[r2SCAN on HSE06 geometries] 4H-SiC (P63mc), Si on C's site next to Ti on Si's site, 4H polytype, charge +1, spin 1/2, on the quasi-cubic site of C and the quasi-cubic site of Si, about C3v symmetry, nucleus: C with 3 Si at 1.86 to 1.90 Å and 1 Ti at 1.97 Å, 3.02 Å from the atom with the most spin, mean of 3 alike (remark: in a test radical the isotropic part was over 25% off the all-electron value): ¹³C Fermi contact term a = 10.9 MHz, dipolar part of the ¹³C hyperfine interaction, (A∥ − A_iso)/2 = 4.63 MHz
[PBEsol on HSE06 geometries] C (Fd-3m), Ga on C's site, charge +1, spin 1, about C3v symmetry, nucleus: C with 4 C at 1.53 to 1.54 Å, 2.35 Å from the atom with the most spin, mean of 6 alike (remark: probably depends on the cell's size): ¹³C Fermi contact term a = 4.47 MHz, dipolar part of the ¹³C hyperfine interaction, (A∥ − A_iso)/2 = 2.07 MHz, site spin magnetisation (Voronoi-cell integration) = 0.031 electrons